Calculated properties

When Mg7Fe3O10 (space group #2) is calculated with r²SCAN+U, the total magnetic moment per atom is 0.00 Bohr magnetons per atom.
When GdHO (space group #216) is calculated with r²SCAN, the volume is 12.9 A^3/atom.